First-principles data

Formula	System	Method	Remark	Result
an O vacancy with added NH near the interface of orthorhombic Hf0.5Zr0.5O2(100) on amorphous SiO2	0.3 Å into the orthorhombic Hf0.5Zr0.5O2 from interface 1	HISS	one site in one model; the passivant doesn't stay bonded at the defect; includes a wider rearrangement of the stack; its depth differs with its charge; the same calculation in HSE06 missed its lab check	defect charge transition energy (+6/+5) above the valence band edge of orthorhombic Hf0.5Zr0.5O2 0.75 eV
O vacancy with 2 N in place of 2 O beside it near the interface of orthorhombic Hf0.5Zr0.5O2(100) on amorphous Al2O3	in the amorphous Al2O3, 0.0 Å away from interface 1	r²SCAN	one site in one model; involves a charge at which two N have bonded as N2 or its anion; includes a wider rearrangement of the stack; the same calculation in HSE06 missed its lab check	defect charge transition energy (+4/+2) above the valence band edge of orthorhombic Hf0.5Zr0.5O2 1.53 eV